Simulation summary

[RPBE] rock-salt HfC: volume = 13 Å³ per atom
[RPBE] Ag₅Ti₂F₁₃ (silver titanium fluoride) [C2/m, monoclinic], +1% biaxial strain parallel to (001) (remark: doubtful): mean electron mass = 2.98 electron masses
[PBE] MgGa₂As₂ (magnesium gallium arsenide) [R3̄m, rhombohedral] (remark: without LO-TO splitting): top optical phonon = 257 cm⁻¹
[r2SCAN] Ag [R3̄m, rhombohedral], +1.5% strain applied along the [11̄00] axis: calculated band gap = 0.0 eV [experiment: unstrained Ag (Fm-3m): band gap 0 eV (a metal, no gap)]
[PET-OMat-S (machine-learned potential)] Zn2STe [P3m1], -0.75% biaxial strain in the (11-20) plane (remark: without LO-TO splitting): top optical phonon = 280 cm⁻¹
[PBEsol] SnSbCl [P3m1, trigonal]: volume = 30 Å³ per atom
[PBE] GeSb₂Te₄ [I4̄m2, tetragonal]: volume = 32 Å³ per atom
[PBE] ZrTa₂MoSi₈ (zirconium tantalum molybdenum silicide) [C222, orthorhombic]: energy of formation = -0.4 eV per atom
[rigid-ion Morse (force field)] Mg₂SnGeO₆ [R3, rhombohedral], +1% biaxial strain parallel to (0001): energy relative to the unstrained cell = 2.614 meV/atom, mean in-plane stress, positive in tension = 3.869 GPa
[PBE] Ca₄PdO₆ (calcium palladium oxide) [R3̄c, rhombohedral], ε_biax = -3.6% in the (0001) plane, all other strains zero: mean electron mass = 1.69 electron masses
[SevenNet-0 (machine-learned potential)] Ru-Co-Ni-Al compound RuCoNiAl₆ [P3m1, trigonal]: volume = 16 Å³ per atom
[PBEsol] wurtzite AlAs [P63mc], +4.5% shear strain between [0001] and [11-20]: calculated smallest direct gap = 1.603 eV [experiment: unstrained AlAs (phase not stated): smallest direct gap 3.1 eV (2 K)]
[PW91] Pb₃CGe₂ [P3m1, trigonal]: density of states within about 0.2 eV of the Fermi level = 0.278 states/eV per atom
[r2SCAN+D4] In3Al2P5 [I-4m2], -2% biaxial strain in the (001) plane (remark: doubtful): mean electron mass = 0.26 electron masses
[GFN1-xTB (tight binding)] WSSe [P3m1], +0.8% biaxial strain in the (0001) plane: volume = 18 Å³ per atom
[PBEsol] Cu₂CdSnO₄ (copper cadmium tin oxide) [P3̄m1, trigonal], -2% strain applied along the [11̄00] axis (remark: doubtful): density of states within about 0.2 eV of the Fermi level = 0.421 states/eV per atom, energy relative to the unstrained cell = 1.737 meV/atom
[PBEsol] TaWO5 [Amm2], +1.5% biaxial strain in the (100) plane: lattice constant a = 3.825 Å, lattice constant b = 3.876 Å, lattice constant c = 13.12 Å, density = 7.592 g/cm³, mean distance to the nearest neighbour = 1.937 Å, shortest distance from O to its first shell of neighbours = 1.903 Å
[PBE] HfZrGe₂S₈ [P2, monoclinic]: mean electron mass = 0.42 electron masses
[PBEsol] In₆Se₅S, 2D sheet, -2% uniaxial strain along the shortest lattice vector: energy relative to the unstrained cell = 2.267 meV/atom, uniaxial stress, positive in tension = -1.082 N/m
[PBEsol] MnTi₂O₄ spinel, +0.5% strain applied along the [110] axis: density = 4.699 g/cm³, mean distance to the nearest neighbour = 1.993 Å, shortest distance from Mn to its first shell of neighbours = 1.975 Å, longest distance from Mn to its first shell of neighbours = 1.976 Å, mean transverse strain = -0.191 % [experiment: unstrained MnTi2O4 (spinel, Fd-3m): density 4.48 g/cm³ (X-ray density)]
[GW (G₀W₀@PBE)] Sc₂GaAlO₆ (scandium gallium aluminum oxide) [P6̄m2, hexagonal], under 16 GPa pressure: calculated smallest direct gap = 6.126 eV
[PET-OMat-S (machine-learned potential)] Au-Co-Sn compound AuCoSn₂ [P3m1, trigonal]: volume = 20 Å³ per atom
[EAM (force field)] Co-Fe compound CoFe [Cmmm, orthorhombic]: energy relative to the Pmm2 structure = -2.46 meV/atom
[MACE-MPA-0 (machine-learned potential)] SnSi₃Ge₄ [Amm2, orthorhombic], +1.2% strain applied along the [010] axis: energy relative to the unstrained cell = 0.907 meV/atom, uniaxial stress, positive in tension = 1.022 GPa
[PBEsol] Li₂ClBr [P3m1, trigonal], +2% biaxial strain parallel to (0001): volume = 23 Å³ per atom
[revPBE] Mo2CoS4 [C2/m]: density of states within about 0.2 eV of the Fermi level = 0.484 states/eV per atom
[PBE] In3La3TlGa2 [P-6]: density = 7.439 g/cm³, mean distance to the nearest neighbour = 3.028 Å, lattice constant a = 7.857 Å, lattice constant c = 4.614 Å, mean distance from the In site to its 12 nearest neighbours = 3.361 Å
[MACE-MPA-0+D3(BJ) (machine-learned potential)] H₂TeO₄ [P2₁2₁2₁, orthorhombic], -2.25% biaxial strain parallel to (001): energy relative to the unstrained cell = 1.662 meV/atom, mean in-plane stress, positive in tension = -1.011 GPa
[PBEsol] HfSiO₄ [P2, monoclinic]: density = 4.550 g/cm³, mean distance to the nearest neighbour = 1.709 Å, lattice constant a = 5.580 Å, lattice constant b = 5.762 Å, lattice constant c = 9.345 Å, β of the conventional cell = 99.57 ° [experiment: HfSiO4 (hafnon, I41/amd): density 6.97 g/cm³ (calculated from X-ray cell, synthetic)]
[PBE] In₂GaPSb₂ [P3m1, trigonal]: lattice constant a = 4.432 Å, lattice constant c = 10.89 Å, density = 5.141 g/cm³, mean distance to the nearest neighbour = 2.649 Å
[PBE] K-Fe-Co compound K₂Fe₂Co [Cmce, orthorhombic]: energy of formation = 0.8 eV per atom
[LDA] GeBi3SbTe7 [P3m1], -1.2% biaxial strain in the (0001) plane: mean electron mass = 0.12 electron masses